Computed values

| Crystal | Symmetry | System | Method | E_rel (reference: P1 ordering, 32% unlike pairs) [meV/atom] |
|---|---|---|---|---|
| triclinic Ga2In2B4AsP7 | P1 | P1 order with 25% unlike pairs | DFT-PBEsol | 21.44 |